We ran r²SCAN on Zn₄B₆O₁₃ (I-43m) and found that its ΔE_f is -2.3 eV per atom.
We ran r²SCAN on Sn₃Au₂Ca (C2/m) and found that its ΔE_f is -0.4 eV per atom.
We ran r²SCAN on TcHf₁₅O₃₂ (P1) and found that its ΔE_f is -3.7 eV per atom.
We ran r²SCAN on Bi₂Ag₂Ca (P4/nmm) and found that its ΔE_f is -0.3 eV per atom.